{"formula": "stannite Cu2CdGeSe4", "sg": "I-42m", "case": "no spin", "xc": "r2SCAN+rVV10", "crystallographic density D_x [g/cm3]": 5.73, "cohesion energy [eV atom⁻¹]": 3.46, "lab value": "Cu2CdGeSe4 (α, stannite type, I-42m): density = 5.45 g/cm³"}
{"formula": "Ag₈Hg₄Ge₃TaTe₈S₈", "sg": "C2, No. 5", "xc": "r2SCAN+rVV10", "largest site-resolved magnetic moment [μB]": 0.20, "magnetization [T]": 0.00, "abs(P(E_F)) [%]": 0.00, "magnetic energy difference ΔE = E_other − E_FM (lowest-energy other order) [meV per magnetic atom]": -10}
{"formula": "Hf3Ru3GeSb2", "sg": "P-62m", "case": "(20-21) surface", "xc": "DFT-r2SCAN", "E_surf [J m-2]": 1.30}
{"formula": "NaNbS2", "sg": "P63/mmc", "xc": "DFT-r2SCAN", "K_0 [GPa]": 83}
{"formula": "Ni₆CaSi₄", "sg": "P6̄m2, No. 187", "xc": "DFT-r2SCAN", "shear modulus G [GPa]": 72, "modulus of elasticity in tension [GPa]": 190}
{"formula": "ZnBaOSe", "sg": "P6₃mc, No. 186", "xc": "DFT-r2SCAN", "V/N [Å³/atom]": 23.0}
{"formula": "NaBa3TaO6", "sg": "R-3c", "xc": "DFT-HSE06", "V/N [Å³/atom]": 16.6}
{"formula": "TcTi₁₅Pb₁₆O₄₈", "sg": "I4mm, No. 107", "xc": "DFT-r2SCAN", "largest site-resolved magnetic moment [μB]": 1.50, "magnetization [T]": 0.00, "magnetic energy difference ΔE = E_other − E_FM (lowest-energy other order) [meV per magnetic atom]": -1}
{"formula": "α-Hg", "sg": "R-3m", "case": "(10-14) surface", "xc": "r2SCAN+rVV10", "work function [eV]": 4.46, "lab value": "Hg (solid, R-3m): work function = 4.49 eV"}
{"formula": "RhNi₃₁Mo₁₆", "sg": "Fmm2, No. 42", "xc": "DFT-r2SCAN", "E_f [eV atom⁻¹]": -0.05}
{"formula": "(101̄3)-oriented CrTbTeO₆ surface", "sg": "P3̄1c, No. 163", "xc": "r2SCAN+U", "remark": "may be polar", "E_surf [J m-2]": 1.38}
{"formula": "Zn₆VO₁₆P₃", "sg": "P1, No. 1", "xc": "r2SCAN+U, scaled to measurement", "r2SCAN+U-derived photon energy of Mn(II) emission [eV]": 2.22}
{"formula": "Mn3CoSi4", "sg": "R3", "case": "interstitial B", "xc": "DFT-r2SCAN", "binding energy of a single interstitial B atom [eV]": -1.44, "V(host + one B atom) − V(host) [Å3]": 2.8, "change in total magnetization of the cell upon insertion of one B atom [μB]": -4.01}
{"formula": "In₂NbTi₃N₂", "sg": "P3m1, No. 156", "xc": "DFT (LDA)", "magnetic moment [μB/atom]": 0.00}
{"formula": "(011̄5)-oriented Tm₄N₃S surface", "sg": "R3̄m, No. 166", "xc": "DFT-r2SCAN", "E_surf [J m-2]": 1.43}
{"formula": "MgHoGe", "sg": "P6̄2m, No. 189", "xc": "DFT-r2SCAN", "shear modulus G [GPa]": 51, "modulus of elasticity in tension [GPa]": 125}
{"formula": "BiSc6O12", "sg": "R-3", "xc": "DFT-r2SCAN", "E_f [eV atom⁻¹]": -3.15}
{"formula": "Cd3ZnS4", "sg": "Pmn21", "xc": "DFT-r2SCAN", "K_0 [GPa]": 64}
{"formula": "Ta4BS5", "sg": "C2/m", "xc": "r2SCAN+rVV10", "shear modulus G [GPa]": 70, "modulus of elasticity in tension [GPa]": 169}
{"formula": "V₃TmO₉", "sg": "C2/c, No. 15", "xc": "DFT-r2SCAN", "V/N [Å³/atom]": 17.8}
{"formula": "InScY", "sg": "P6₃/mmc, No. 194", "xc": "r2SCAN+rVV10", "remark": "the magnetic order is undecided", "largest site-resolved magnetic moment [μB]": 0.52, "magnetization [T]": 0.00, "abs(P(E_F)) [%]": 0.00, "magnetic energy difference ΔE = E_other − E_FM (lowest-energy other order) [meV per magnetic atom]": -2}
{"formula": "(1 0 5)-oriented Ir₂Nb₂Pr surface", "sg": "I4/mmm, No. 139", "xc": "DFT-PBEsol", "work function [eV]": 3.58}
{"formula": "In₂GeTe", "sg": "I4̄2d, No. 122", "xc": "DFT-HSE06", "theoretical E_g (direct) [eV]": 0.50, "theoretical band gap in the presence of spin-orbit coupling [eV]": 0.31}
{"formula": "CaGa2S4", "sg": "P21/c", "xc": "DFT-HSE06", "magnetic moment [μB/atom]": 0.00}